r2SCAN run on amorphous form of InGaZnO4, O atom (bonded to 1 In and 2 Ga; 3.43 Å from the defect) at interstitial H (charge +1; as a hydroxyl; nearest metals Ga at 2.5 Å, Zn at 2.5 Å, Zn at 2.7 Å, Ga at 2.8 Å and Ga at 3.0 Å) (remark: such values missed their lab check; a learned potential made the glass; includes a lasting rearrangement of the glass) finished: ¹⁷O quadrupolar coupling constant C_Q = 5.65 MHz, quadrupole asymmetry parameter η = 0.43